{"compound": "Ca₂Ga₃Ge₃H₃Sr", "space_group": "R3, #146", "method": "DFT-PBEsol", "remark": "doubtful", "mean electronic dielectric constant ε∞": 16.79, "mean long-wavelength refractive index": 4.097}
{"compound": "VSnS4", "space_group": "P2/m", "method": "PBE+D3(BJ)", "electronic DOS in a window of about ±0.2 eV centered on the Fermi energy [states/eV per atom]": 0.444, "spin polarization ratio near the Fermi energy [%]": 57.96, "largest single-site spin moment (m_max) [Bohr magnetons]": 0.717}
{"compound": "Cd₂F₉K₃Mg", "space_group": "P3̄m1, #164", "method": "HSEsol", "remark": "doubtful: it includes the strain energy of another functional's geometry", "ΔE_mix vs. Pm3̄m KMgF₃ and Pm3̄m KCdF₃ [meV per atom]": 1.121}
{"compound": "geikielite (MgO₃Ti)", "system": "(112̄0)-oriented surface, 7.6 Å film", "measured": "bulk MgO3Ti (geikielite, R-3): band gap 3.7 eV", "method": "DFT-PBEsol", "calculated bandgap [eV]": 2.75}
{"compound": "Pd3PtAs8", "space_group": "R-3", "method": "PET-OMAD-S (machine-learned potential)", "volume per atom [Å^3/atom]": 17.9}
{"compound": "ordered GaP₀.₂As₀.₈", "space_group": "R3m, #160", "method": "MACE-MPA-0 (machine-learned potential)", "volume per atom [Å^3/atom]": 23.1}
{"compound": "ordered W₀.₅Mo₀.₅O₃", "space_group": "Pmc2₁, #26", "method": "r2SCAN+rVV10", "harmonic mean of the directional hole effective masses [m₀]": 1.714}
{"compound": "fluorite-type Al₂Cu", "space_group": "Fm3̄m, #225", "method": "DFT-PBE", "electronic DOS in a window of about ±0.2 eV centered on the Fermi energy [states/eV per atom]": 0.287, "average Fermi velocity [10⁵ m/s]": 11.38}
{"compound": "tetragonal As₂BaFe₂(101) surface", "system": "11.4 Å film", "measured": "bulk As2BaFe2 (phase not stated): band gap 0 eV (a metal, no gap)", "method": "DFT (LDA)", "remark": "doubtful", "calculated bandgap [eV]": 0.00}
{"compound": "SiTi(010) surface", "space_group": "Cmmm, #65", "system": "8.2 Å film", "method": "DFT (LDA)", "surface energy [J m-2]": 1.52}
{"compound": "Al₂O₃(112̄0) surface", "space_group": "R3m, #160", "system": "9.1 Å film", "measured": "Al2O3 (phase not stated): mean surface energy 0.905 J/m² (polycrystal)", "method": "DFT-PBEsol", "surface energy [J m-2]": 1.65}
{"compound": "ordered Ge₀.₄Sn₀.₆", "space_group": "C2/m, #12", "method": "r2SCAN+D3(BJ)", "electronic DOS in a window of about ±0.4 eV centered on the Fermi energy [states/eV per atom]": 0.049}
{"compound": "AlHO₂", "space_group": "Pa3̄, #205", "system": "P replacing O (P_O), 1 in 16", "method": "r2SCAN+rVV10", "remark": "doubtful: it includes the strain energy of another functional's geometry", "substitution energy E_sub [eV]": 9.19}
{"compound": "BrCdCl₅Ge", "system": "2D sheet", "method": "optB88-vdW", "remark": "doubtful: it includes the strain energy of another functional's geometry", "enthalpy of mixing from the two-dimensional end members CdGeBr₆ and CdGeCl₆ of the same structure type [meV per atom]": 0.784}
{"compound": "AuCo₃Sn₄", "space_group": "P2/m, #10", "method": "PET-OMat-S (machine-learned potential)", "shear modulus (VRH average) [GPa]": 38.09, "VRH Young's modulus [GPa]": 101.8, "highest zone-center phonon frequency of the computed cell [cm⁻¹]": 246.8, "Poisson's ratio (Hill)": 0.336, "longitudinal sound speed in the polycrystalline material [km s⁻¹]": 4.038, "isotropic aggregate VS [km s⁻¹]": 2.006}
{"compound": "Al₆Ni", "space_group": "R3̄m, #166", "method": "DFT-PBEsol", "a-axis lattice constant [Å]": 2.815, "lattice constant c [Å]": 46.03, "density [g/cm3]": 3.478, "average nearest-neighbor distance [Å]": 2.659, "closest atom–atom distance [Å]": 2.450}
{"compound": "GeO₄Ti(001) surface", "space_group": "P4̄2₁m, #113", "system": "17.6 Å film", "method": "DFT-PBEsol", "electron affinity [eV]": 4.29}
{"compound": "NbPO5", "space_group": "P4/nmm", "method": "DFT-r2SCAN", "E_form [eV/atom]": -2.69}
{"compound": "L12 Cu₃Pt(111) surface", "system": "6.5 Å film", "method": "PW91", "remark": "doubtful", "electronic DOS in a window of about ±0.2 eV centered on the Fermi energy [states/eV per atom]": 0.349}
{"compound": "AuInSb₂(112̄0) surface", "space_group": "P3m1, #156", "system": "6.4 Å film", "method": "DFT-PBE", "remark": "doubtful: it includes the strain energy of another functional's geometry", "surface energy [J m-2]": 0.17}
{"compound": "cinnabar CdTe", "space_group": "P3121", "system": "(10-10) surface, 17.0 Å film", "method": "DFT-PBEsol", "surface energy [J m-2]": 0.48}
{"compound": "ordered W₀.₅Mo₀.₅Te₂", "space_group": "Pmma, #51", "system": "neutral missing Mo atom (v_Mo), 24-atom cell", "method": "rev-vdW-DF2", "mean outward displacement of first-shell atoms from the defect site [Å]": -0.085, "largest displacement of a host atom [Å]": 0.208}
{"compound": "beta-N₄Si₃", "system": "neutral interstitial H atom (Hᵢ), 28-atom cell, N-rich", "method": "DFT-PBEsol", "E_f [eV]": 3.51}
{"compound": "In5NAs4", "space_group": "R3m", "system": "(11-20) surface, 8.5 Å film", "method": "DFT-r2SCAN", "ionization potential [eV]": 5.27}